Simulation summary

| crystal | symmetry | case | theory | result |
|---|---|---|---|---|
| Sb₂SeTe₂ | - | 2D slab, -0.75% uniaxial strain along a shortest lattice vector | GGA-PBEsol | calculated band gap 0.79 eV |
| TiBiMn₂O₆ | R3 | - | GGA-PBE | average volume per atom 12.0 Å³ per atom |